Calculated properties

charge-compensated Al-doped tetragonal Hf0.5Zr0.5O2 (P42/nmc) with Al on 6.25% of cation sites and vacancies on 1.56% of O sites, on a (111) polar-phase template at +3% epitaxial strain, in its own energetically favored orientation, one Hf15Zr15Al2O63 quasirandom configuration | HSE06 on r2SCAN+rVV10 geometries (remark: not checked against measurements; the tetragonal cell is distorted, and is tetragonal only on average) | computed band gap (counting any defect levels) 5.72 eV
rock-salt AlN co-doped with 25 at.% Zn and 12.5 at.% V (cation basis), σ = 0, single SQS configuration, Al30Zn12V6N48 | HSE06 on r2SCAN+rVV10 geometries (remark: this method missed its lab check) | computed band gap (counting any defect levels) 1.39 eV
wurtzite GaN in which Ca replaces 12.5% of the cations and 4.17% of the N sites are left vacant for charge compensation, zero stress, one Ga42Ca6N46 SQS supercell, coherent switching path through the planar layered-hexagonal structure | HSE06 on r2SCAN+rVV10 geometries | computed band gap (at the transition state) 1.11 eV
tetragonal-phase HfO2 with space group P42/nmc, on a (111) polar-phase template at 0% epitaxial strain, each phase in its own minimum-energy orientation | HSE06 on r2SCAN+rVV10 geometries (remark: not checked against measurements) | computed band gap 6.35 eV
O-deficient Sn-doped monoclinic ZrO2 (P21/c), 6.25% of cations replaced by Sn and 3.12% of O sites vacant without charge compensation, σ = 0, single SQS configuration, Zr30Sn2O62 | r2SCAN (remark: not checked against measurements) | computed band gap (counting any defect levels) 2.70 eV
perovskite-phase LaScO3, (110)-oriented film under +2% biaxial strain, Pnma phase | LDA (remark: not checked against measurements) | computed band gap 3.92 eV
MoS2 (4 layers, AbA CaC AbA BcB polytype), stacking written from the bottom layer up, anion sites capitalized | optB86b-vdW (remark: not checked against measurements) | computed band gap 1.02 eV
polar orthorhombic (Pca21) Hf0.5Zr0.5O2 with Ba on 9.38% of the cation sites and compensating vacancies on 4.69% of the O sites, σ = 0, single SQS configuration, Zr15Hf14Ba3O61 | HSE06 on r2SCAN+rVV10 geometries (remark: not checked against measurements; a more distorted form of the stress-free polar phase is lower) | computed band gap (counting any defect levels) 5.12 eV
layered hexagonal (held flat) AlN with Mg on 4.17% of the cation sites and Hf on 4.17% of the cation sites, stress-free, one quasi-random Al44Mg2Hf2N48 cell | HSE06 on r2SCAN+rVV10 geometries (remark: this method missed its lab check) | computed band gap (counting any defect levels) 4.33 eV
rutile TiO2/HfO2 (001) superlattice, 3 and 1 cation planes in turn, stress-free, space group Imma | HSE06 on r2SCAN+rVV10 geometries (remark: not checked against measurements) | computed band gap 3.70 eV
ZrO2:Y (6.25 cat%) in the monoclinic P21/c phase with compensating V_O on 1.56% of sites, on a (111) polar-phase template at +1% epitaxial strain, in its own energetically favored orientation, one Zr30Y2O63 quasirandom configuration | r2SCAN (remark: not checked against measurements) | computed band gap (counting any defect levels) 4.02 eV
polar orthorhombic (Pca21) HfO2 with Sr on 3.12% of the cation sites and compensating vacancies on 1.56% of the O sites, clamped to the polar phase's (111) plane at +1% biaxial strain, in its own lowest orientation, one quasi-random Hf31SrO63 cell | r2SCAN (remark: not checked against measurements) | computed band gap (counting any defect levels) 4.22 eV